Ga4TeSe2S, sheet
functional: r2SCAN
remark: doubtful
IP: 5.56 eV

ZrPI, sheet, +2% biaxial strain in its plane
functional: LDA
remark: doubtful
IP: 6.64 eV